(11-20) facet of α-AlF3, ligand transfer F* + BCl3 → Cl* + BFCl2, which hands Cl to a top Al atom (originally bonded to 5 F), periodic surface cell, 1.39 nm² in area | r2SCAN+rVV10 | Cl-Al separation at the saddle point (bond formed in the reaction): 2.16 Å | B-F separation at the saddle point (bond formed in the reaction): 1.35 Å | interatomic B-Cl distance in the activated complex (bond cleaved by the reaction): 2.48 Å | interatomic F-Al distance in the activated complex (bond cleaved by the reaction): 2.54 Å | lower bound on ν‡, the imaginary frequency at the saddle point: 131 cm⁻¹